Calculated properties

crystal  space group  method  electric field gradient (EFG) Vzz at niobium nuclei [×10²¹ V/m²]  electric field gradient (EFG) Vzz at cadmium nuclei [×10²¹ V/m²]  EFG asymmetry parameter η at the Cd site
NbCd₃  Pm3̄m  r2SCAN  0.00  12.9  0.00